According to HISS, a (110)-oriented surface of tetragonal Ru4NbY3 [#123] (d_slab = 6.9 Å) has a D(E) averaged from about 0.2 eV below to about 0.2 eV above EF of 0.624 states/eV per atom.